| formula | case | method | remark | H-O distance at the transition state (a bond that the reaction forms) [Å] | H-Si distance at the transition state (a bond that the reaction forms) [Å] | H-H distance at the transition state (a bond that the reaction breaks) [Å] | O-Si distance at the transition state (a bond that the reaction breaks) [Å] | lower bound on the transition state's imaginary frequency [cm-1] | zero-point correction to the transition-state energy (relative to the separated reactants) [eV] |
|---|---|---|---|---|---|---|---|---|---|
| methyl-functionalized amorphous SiO$_{2}$ (model of SiOCH) with 2.8 Si-CH$_{3}$/nm² and 1.4 OH/nm² | reaction C2H3O2* + H2 → AcOH + H* at a full inhibitor layer of acetic acid (bound by AcOH + OH* → C2H3O2* + H2O; 0.7 per nm²), 1.45 nm² periodic slab model | r²SCAN+rVV10 | one patch of a glass that a learned potential made; the slab may have a lower form | 1.17 | 1.64 | 1.05 | 1.80 | 586 | 0.16 |